Calculated properties

## CaMg2Sb2 (P-3m1), (0001) surface, 22.4 Å film
r2SCAN results
electron affinity: 2.57 eV

## ZrSSe (P3m1), 2D sheet, 2-layer
LDA results
remark: doubtful
electron affinity: 5.57 eV

## rutile SnO2 (P42/mnm), (100) facet, t_film = 11.9 Å
r2SCAN results
electron affinity: 6.50 eV
lab value: SnO2 (P42/mnm): electron affinity 4.8 eV

## Cs2SnI6 (Fm-3m), (111) facet, t_film = 20.0 Å
r2SCAN results
electron affinity: 5.39 eV

## AlAs, (110) facet, t_film = 14.2 Å
LDA results
electron affinity: 4.69 eV
lab value: AlAs (F-43m): electron affinity 3.5 eV (approximate value)

## Al5GaSe3S3, 2D sheet
LDA results
remark: doubtful
electron affinity: 3.86 eV

## Zn2STe (P3m1), (11-20) surface, 6.1 Å film
PBEsol+D3(BJ) results
electron affinity: 3.53 eV

## InGaAl2N4 (Cm), (010) facet, t_film = 6.5 Å
PBE0@PBE results
electron affinity: 3.43 eV

## ordered AlP0.4As0.6 (I-4m2), (100) facet, t_film = 5.9 Å
r2SCAN results
electron affinity: 5.03 eV

## YNbO4 (P2/c), (001) surface, 7.9 Å film
RPBE results
electron affinity: 3.25 eV

## Zr3Se2S4 (P-1), 2D sheet, thickness 1 layer
vdW-DF-C09 results
electron affinity: 5.26 eV

## Mg4I5Br3 (Cm), sheet, 2 layers
r²SCAN+D3(BJ) results
electron affinity: 2.42 eV

## ordered Sc0.5In0.5N (P4/mmm), (110) facet, t_film = 9.1 Å
HSE06 results
electron affinity: 3.30 eV

## r-BN (R3m), sheet, 2 layers
PBE0@PBE results
remark: doubtful
electron affinity: 0.52 eV
lab value: BN (cubic, F-43m): electron affinity -0.3 eV

## PbCdTe2 (Pmn21), (100) surface, 4.6 Å film
PBE results
electron affinity: 4.12 eV

## TaVO5 (P21/m), (010) facet, t_film = 3.7 Å
LDA+U results
electron affinity: 5.01 eV